DFT results

At the PET-OMat-S (machine-learned potential) level, Co_Ge× in tetragonal CoGe2IrLa (space group I-4m2, #119) (25 atoms per supercell, pure elements as reference) shows an energy of formation of 1.55 eV.